MgCu8 [I4/mmm]; r²SCAN; colour parameter L*: 86; redness (a*): 5; b* value: 11; CIELAB chroma: 12
FePtAl2 [Fm-3m]; r²SCAN; first-neighbor distance r(Fe–Al): 2.58 Å; first-neighbor distance r(Pt–Al): 2.58 Å